Simulation summary

[DFT-HSE06] IrAsSe (space group Pca21, No. 29): calculated band-gap energy = 1.93 eV
[DFT-r2SCAN] CaSn3(P2O7)2 (space group P21/c, No. 14): hole mass 3° off the a-axis = 1.4 m_e, m_h* along b = 1.7 m_e, hole eff. mass (3° from ab-plane normal) = 18 m_e
[r²SCAN+rVV10] PbCl2-type EuCl2: μ_Eu = 6.87 Bohr magnetons
[r²SCAN+U] KVCl2F2 (space group Cmmm, No. 65): largest sphere-integrated spin magnetic moment = 1.53 Bohr magnetons, ΔE (lowest non-altermagnetic order minus lowest altermagnetic order) = -3.6 meV per magnetic atom